First-principles data

Within PET-OMat-S (machine-learned potential), AuAgSn2 (P-3m1) (remark: without LO-TO splitting) is found to have an ω_max(Γ) of 170 cm⁻¹. GaCoFe2 (P4/mmm, #123) was studied in GGA-PBE (remark: without LO-TO splitting), where its ω_max(Γ) equals 275 cm⁻¹.